Simulation summary

Bi3SbSeSTe4, nanosheet / HSEsol (remark: doubtful: it includes the strain energy of another functional's geometry) / enthalpy of mixing from the two-dimensional end members Bi3SbSe2Te4 and Bi3SbS2Te4 of the same structure type: 0.380 meV atom⁻¹